Simulation summary

| Formula | System | Functional | Remark | Result |
|---|---|---|---|---|
| amorphous oxide of In and Zn in the atomic ratio 1:3 | Zn atom (bonded to 4 O; 3.44 Å from the defect) at an O vacancy (charge +2; the missing O was bonded to 2 In and 2 Zn; nearest metals In at 2.1 Å, Zn at 2.6 Å, Zn at 2.6 Å, In at 2.7 Å and Zn at 3.2 Å) | r2SCAN | such values missed their lab check; a learned potential made the glass; includes a lasting rearrangement of the glass | ⁶⁷Zn NQCC (C_Q) -18.4 MHz; EFG asymmetry parameter η 0.86 |
| amorphous InGaZnO4 of low density (5.24 g/cm³) | Zn atom (bonded to 3 O and 1 H; to 4 O without the defect; 1.76 Å from the defect) at an O vacancy holding one H (charge -1; as H on metal; the missing O was bonded to 1 In, 1 Ga and 1 Zn; nearest metals Ga at 1.8 Å, Zn at 2.1 Å, In at 2.3 Å, Zn at 2.9 Å and Zn at 3.2 Å) | r2SCAN | such values missed their lab check; a learned potential made the glass; it may ionize in a larger cell; metals trap two of the electrons, and in HSE06 such forms are almost never as stable as charge +1 | ⁶⁷Zn NQCC (C_Q) 24.1 MHz; EFG asymmetry parameter η 0.28 |
| amorphous oxide of In and Zn in the atomic ratio 1:5 | Zn atom (bonded to 4 O at 1.96 to 2.12 Å), defect-free, quenched sample 1 | r2SCAN with semicore states | such values missed their lab check; a learned potential made the glass | ⁶⁷Zn NQCC (C_Q) -15.9 MHz |
| amorphous oxide of Ga and Zn in the atomic ratio 1:1 | Zn atom (bonded to 3 O; to 4 O without the defect; 2.62 Å from the defect) at an O vacancy (charge +2; the missing O was bonded to 2 Ga and 2 Zn; nearest metals Ga at 2.5 Å, Zn at 2.6 Å, Zn at 3.0 Å, Ga at 3.1 Å and Zn at 3.1 Å) | LAK on r2SCAN geometries | such values missed their lab check; a learned potential made the glass | ⁶⁷Zn NQCC (C_Q) 52.8 MHz |